Calculated properties

DFT-PBE gives a neutral arsenic-on-aluminum antisite defect (next to 1 As and 3 P) in Al2PAs in P3m1 (32-atom simulation cell) a mean outward shift of the defect site's first shell of neighbours of 0.115 Å and a largest shift of a host atom of 0.118 Å.
DFT (r2SCAN) gives InGa4AlN6(010) surface in Cm (film 4.9 angstroms in thickness) a mean distance to the nearest neighbour of 1.874 Å, a distance between the film's outermost nuclei of 3.598 Å and a shortest distance between two atoms of 1.834 Å.
DFT-PBEsol gives CsCuO(100) surface in Cmcm (film 8.9 angstroms in thickness) a surface energy of 0.2 J/m2.
DFT-PBE gives molybdenum tetraboride(110) surface in Immm (film 7.6 angstroms in thickness) a density of states within about 0.2 eV of the Fermi level of 0.261 states/eV per atom.
DFT-PBEsol gives hexagonal gadolinium oxide(0001) surface (film 17.5 angstroms in thickness) an electron affinity of 2.9 eV. Experiment gives Gd2O3 (Ia-3) an electron affinity of 2.5 eV.
PET-OMat-S (machine-learned potential) gives Fe2CoMn in P4/mmm a volume of 11 Å³/atom.
PW91 predicts that CsCl-type HfCo(110) surface (film 11.2 angstroms in thickness) (remark: doubtful) has a work function of 3.7 eV.
DFT (LDA) gives Ni2GeSi in P2_1 a shortest distance between two atoms of 2.313 Å.
PBE+D3(BJ) predicts that Nb4SiTe4 in Pbam has a volume of 24 Å³/atom.
rev-vdW-DF2 predicts that a neutral interstitial hydrogen atom in α-chromium (32-atom simulation cell) has a density of states within about 0.4 eV of the Fermi level of 0.828 states/eV per atom.
DFT-PBE predicts that CoCuGa3(11-20) surface in P3m1 (film 6.2 angstroms in thickness) has a mean distance to the nearest neighbour of 2.439 Å, a distance between the film's outermost nuclei of 4.339 Å and a shortest distance between two atoms of 2.359 Å.
rev-vdW-DF2 predicts that LiSbS2 in C2/c (biaxially strained by +0.5% in the (100) plane (tetragonal {112})) has a theoretical gap between filled and empty levels of 0.000 eV.